Computed values

Compound & Symmetry & System & Theory & Remark & Result \\
\hline
NiB & No. 194 & - & DFT (LDA) & - & D(E) averaged from about 0.2 eV below to about 0.2 eV above EF 0.596 states/eV per atom; average Fermi velocity 3.619 10⁵ m/s \\
BaLiCuSi & No. 160 & - & DFT-PBEsol & - & D(E) averaged from about 0.2 eV below to about 0.2 eV above EF 0.396 states/eV per atom; average Fermi velocity 4.582 10⁵ m/s; Hill-averaged shear modulus GH 23.08 GPa; Young's modulus (Voigt–Reuss–Hill average) 59.26 GPa; C11 109.9 GPa; C12 21.32 GPa \\
PdZn₂ & No. 225 & in the unit cell of PdAl₂ & DFT-r2SCAN & - & D(E) averaged from about 0.2 eV below to about 0.2 eV above EF 0.296 states/eV per atom; average Fermi velocity 11.49 10⁵ m/s \\
Ti6CSb & R-3 & - & DFT-HSE06 & - & D(E) averaged from about 0.2 eV below to about 0.2 eV above EF 0.360 states/eV per atom; Hill-averaged shear modulus GH 86.88 GPa; Young's modulus (Voigt–Reuss–Hill average) 216.4 GPa; C11 258.2 GPa; C12 69.17 GPa; C13 90.92 GPa \\
VIr₂Zn & No. 123 & (001) in-plane biaxial strain of -1% & DFT-PBEsol & - & D(E) averaged from about 0.2 eV below to about 0.2 eV above EF 0.763 states/eV per atom; average Fermi velocity 4.998 10⁵ m/s; strain energy Es 2.119 meV atom⁻¹; mean in-plane stress σ∥ (positive = tensile) -2.660 GPa \\
Ti₂AuAgAl₂ & No. 187 & - & DFT-HSE06 & - & D(E) averaged from about 0.2 eV below to about 0.2 eV above EF 0.618 states/eV per atom \\
TiHf2NbC4 & Pmm2 & on the lattice of TiTa2NbC4 & DFT-PBEsol & - & D(E) averaged from about 0.2 eV below to about 0.2 eV above EF 0.230 states/eV per atom \\
Pd₄SnBi & No. 216 & in the unit cell of Ag₄SnBi & WC & - & D(E) averaged from about 0.2 eV below to about 0.2 eV above EF 1.194 states/eV per atom \\
Sc₃PdAg₂ & No. 123 & - & r2SCAN+SOC & - & D(E) averaged from about 0.2 eV below to about 0.2 eV above EF 0.706 states/eV per atom \\
Mn₃Sn₂Al & No. 65 & - & r2SCAN+rVV10 & not the ground state & D(E) averaged from about 0.2 eV below to about 0.2 eV above EF 0.649 states/eV per atom; spin polarization ratio near the Fermi energy -33.78 %; maximum local spin moment 3.693 Bohr magnetons \\
CoPdCu₂N & No. 123 & (001) in-plane biaxial strain of -3% & AM05 & doubtful & D(E) averaged from about 0.2 eV below to about 0.2 eV above EF 0.678 states/eV per atom; strain energy Es 22.13 meV atom⁻¹ \\
Sn₃Se₄Te₂ & No. 156 & at p = 2 GPa & rVV10 & doubtful: it relaxed to a cell whose proportions differ from the given one's by over 8% & D(E) averaged from about 0.2 eV below to about 0.2 eV above EF 0.483 states/eV per atom \\
SnGe & P-6m2 & -3% uniaxial strain along [0001], other dimensions held & DFT (LDA) & - & D(E) averaged from about 0.2 eV below to about 0.2 eV above EF 0.055 states/eV per atom; strain energy Es 10.40 meV atom⁻¹; σ (uniaxial, tension positive) -4.039 GPa \\
Hf4InGeN2 & P-6m2 & on the lattice of Hf4InSnN2 & HSEsol & - & D(E) averaged from about 0.2 eV below to about 0.2 eV above EF 0.314 states/eV per atom \\
delafossite PdCoO₂ & - & (10-10) in-plane biaxial strain of -0.8% & optB88-vdW & - & D(E) averaged from about 0.2 eV below to about 0.2 eV above EF 0.168 states/eV per atom; average Fermi velocity 5.129 10⁵ m/s; strain energy Es 1.941 meV atom⁻¹; mean in-plane stress σ∥ (positive = tensile) -3.740 GPa \\
Mg₃Pd₄Al₂ & No. 164 & - & DFT-PBEsol & - & D(E) averaged from about 0.2 eV below to about 0.2 eV above EF 0.375 states/eV per atom \\
Ag2Ga5Al & I4/mmm & - & DFT-r2SCAN & - & D(E) averaged from about 0.2 eV below to about 0.2 eV above EF 0.386 states/eV per atom \\
TaNb₂Mo₅ & No. 139 & (001) in-plane biaxial strain of -1.5% & DFT-r2SCAN & - & D(E) averaged from about 0.2 eV below to about 0.2 eV above EF 0.516 states/eV per atom; strain energy Es 10.78 meV atom⁻¹; mean in-plane stress σ∥ (positive = tensile) -7.152 GPa \\
AgCu₂I₄ & No. 111 & (001) in-plane biaxial strain of -1.2% & PBEsol+D3(BJ) & doubtful: the average over energy may be far from the value at the Fermi level itself, and can even change the other way & D(E) averaged from about 0.2 eV below to about 0.2 eV above EF 0.806 states/eV per atom \\
ZrNbGaC & No. 187 & - & DFT (LDA) & - & D(E) averaged from about 0.2 eV below to about 0.2 eV above EF 0.335 states/eV per atom \\
TaPdGe & No. 187 & - & SCAN+rVV10 & - & D(E) averaged from about 0.2 eV below to about 0.2 eV above EF 0.652 states/eV per atom \\
LaSc₂Si₃ & No. 123 & in the unit cell of LaSc₂Al₃ & DFT (LDA) & - & D(E) averaged from about 0.2 eV below to about 0.2 eV above EF 0.884 states/eV per atom \\
W₃Mo & No. 65 & - & DFT-PBEsol & - & D(E) averaged from about 0.2 eV below to about 0.2 eV above EF 0.493 states/eV per atom \\
Ag₂CuAsTe₄ & No. 82 & - & DFT (LDA) & - & D(E) averaged from about 0.2 eV below to about 0.2 eV above EF 0.331 states/eV per atom \\